DFT results

interstitial H in amorphous In-Ga-Zn oxide (In:Ga:Zn = 2:1:1), 171-atom sample no. 7 by DD-PBE0 + transition-state theory with r²SCAN prefactors (remark: a learned potential made the glass; the activation energy is too high, to judge by measurements) → log10 of the defect diffusion coefficient in cm²/s for charge state +1 at 100 °C -16.8, log10 of the defect diffusion coefficient in cm²/s for charge state +1 at 200 °C -13.4, log10 of the defect diffusion coefficient in cm²/s for charge state +1 at 300 °C -11.2, log10 of the defect diffusion coefficient in cm²/s for charge state +1 at 400 °C -9.7
alpha-quartz SiO₂ (P3₂21, No. 154), Cu at an interstitial site neighboring a C-on-O substitution, charge 0, C1 symmetry, atom: the defect's C, with 2 Si and 1 Cu as neighbours by HSE06 at r²SCAN's lattice → highest single-atom vibrational wavenumber with all other atoms frozen 1079 cm-1
gaseous SiI(OMe)3⁺, doublet, cation of: iodotrimethoxysilane by ωB97X-D3(BJ) → Hirshfeld atomic charge of Si 0.58 e, Hirshfeld atomic charge of I 0.45 e, minimum Hirshfeld fragment charge q(OMe) of one methoxo ligand -0.01 e, highest Hirshfeld charge on a methoxy ligand 0.00 e, net Hirshfeld spin population at the Si site 0.01, net Hirshfeld spin population at the I site 0.92
oxygen interstitial (O_i) in amorphous In-Ga oxide with In:Ga = 1:1, at a site where it rests at charge 0 as a peroxide ion, with O bonded to Ga at 1.96 Å, Ga at 2.01 Å, and O bonded to Ga at 1.89 Å by hybrid DFT (HSE06) (remark: a learned potential made the glass; not checked against measurements, and a related check on crystals missed; the RPA puts such levels lower in energy; one site in one model) → transition level ε(0/-2) measured down from the CBM 0.92 eV
gas-phase dissociation SiMe3(NC4H8) → SiMe3 + NC4H8, ligand: pyrrolidino by B2GP-PLYP-D3(BJ)//ωB97X-D3(BJ) (remark: not checked against measurements) → D_0 4.05 eV
bare (111) surface of Cu₂O, ordered monolayer of the amine C8H19N (R-NH2 → RNH2*, R = octyl), coverage 4.84 molecules nm⁻², 3 per surface cell by optB88-vdW on rev-vdW-DF2 geometries (remark: this kind of calculation missed its lab check; such changes were mostly too negative; a non-stoichiometric surface may be more stable; not every molecule is bonded to the surface; includes a rearrangement of the surface) → work function shift ΔΦ on coating (vacuum-level step, excluding band bending) -2.56 eV
native oxide of tungsten, modeled as amorphous WO₃ with 4.1 OH per nm², (cyclopentadienyl)tris(dimethylamido)hafnium adsorbed, surface cell area 1.46 nm² by transition-state theory on rev-vdW-DF2//r²SCAN+rVV10 (remark: not checked against measurements; one patch of a glass that a learned potential made) → Arrhenius E_des for intact molecular desorption at 250 °C 1.30 eV, lg(k_des/s⁻¹), molecular desorption, T = 150 °C 6.0, lg(k_des/s⁻¹), molecular desorption, T = 250 °C 9.0, lg(k_des/s⁻¹), molecular desorption, T = 350 °C 11.0, lg(k_des/s⁻¹), molecular desorption, T = 450 °C 12.4
gas-phase dissociative ionization e⁻ + HfCp(NH2) → Hf(NH2)⁺ + Cp + 2 e⁻ by PBE0-D3(BJ)//ωB97X-D3(BJ) (remark: not checked against measurements) → thermodynamic threshold energy at 0 K 10.57 eV
a-InGaZnO (In:Ga:Zn = 10:1:1), O atom (bonded to 3 In and 1 Ga at 1.84 to 2.33 Å), non-defective cell, melt-quench realization 1 by r²SCAN with semicore states (remark: such values missed their lab check; a learned potential made the glass) → ¹⁷O quadrupolar coupling constant C_Q 2.42 MHz
(314̄3) twin boundary in Mg-type Re by DFT (PBEsol) (remark: the same calculation in r2SCAN missed its lab check) → grain-boundary energy, γGB 1.808 J/m^2
GaMe3/Ir(111) (bare surface), intact molecule, surface coverage 0.98 nm^-2 by r²SCAN+rVV10 (remark: at best metastable, as a reacted form is lower in r2SCAN+rVV10) → surface preparation energy (distortion to the adsorption geometry) 0.04 eV, E_def(adsorbate) 0.20 eV, interaction energy of adsorbate and substrate frozen in their adsorbed geometries -0.81 eV, non-local van der Waals contribution to the adsorption energy -0.40 eV
zinc-blende BP (F-43m), As on B's site, neutral by hybrid DFT (HSE06) (remark: rough, as its electronic state depends on the k-points; the force constants are rough) → As–P bond-stretching force constant (4 nearest P neighbours) 10.3 eV/Å²
NF₃(ads) on bare β-phase Ga₂O₃(010), intact molecule, surface coverage 0.73 nm^-2 by r²SCAN+rVV10 (remark: the surface is metastable, as it has a lower form; at best metastable, as a reacted form is lower in r2SCAN+rVV10) → surface preparation energy (distortion to the adsorption geometry) 0.03 eV, E_def(adsorbate) 0.03 eV, interaction energy of adsorbate and substrate frozen in their adsorbed geometries -0.59 eV, non-local van der Waals contribution to the adsorption energy -0.20 eV, change in vibrational zero-point energy (ZPE) due to adsorption 0.04 eV, highest harmonic wavenumber of the adsorbate 1084 cm-1
hcp Co (P6₃/mmc, No. 194), diffusion of interstitial He, path: the lowest for long-range travel by DFT (PBEsol) (remark: a rival form or path lies close; the same calculation in RPBE missed its lab check) → activation volume for migration (positive when the barrier increases with pressure) 0.6 Å^3, slope of migration energy vs. tensile biaxial strain in the (001) plane 39 meV/%, smallest signed change in migration barrier per unit tensile strain over all orientations, uniaxial stress along [100] -3 meV/%, max. dE_m/dε over orientations (uniaxial stress ∥ [100], tensile ε > 0) 19 meV/%
La₄Al₅Br₂ (Cmmm, No. 65), r²SCAN geometry, c < a < b setting by hybrid DFT (HSE06) → ballistic conductance per unit area across the (001) plane 0.177 ×10¹⁵ S/m², ballistic conductance per unit area across the (100) plane 0.109 ×10¹⁵ S/m², ballistic conductance per unit area across the (010) plane 0.113 ×10¹⁵ S/m², ballistic conductance per unit area across the (110) plane 0.120 ×10¹⁵ S/m², ballistic conductance per unit area across the (101) plane 0.174 ×10¹⁵ S/m², ballistic conductance per unit area across the (011) plane 0.176 ×10¹⁵ S/m²
reaction TaH2(Cp)* → TaH2* + (Cp)* on N-terminated ε-TaN(10-11) by harmonic transition-state theory on r²SCAN+rVV10//rev-vdW-DF2 (remark: the same calculation in rev-vdW-DF2 missed its lab check on barriers; a much lower path may exist; DFT didn't follow the whole path) → decadic logarithm of the forward rate coefficient in s⁻¹ at 200 °C -4.6, decadic logarithm of the forward rate coefficient in s⁻¹ at 300 °C -1.5, decadic logarithm of the forward rate coefficient in s⁻¹ at 400 °C 0.7, 300 °C reverse rate constant per site at unit coverages, log10(k/s⁻¹) 7.0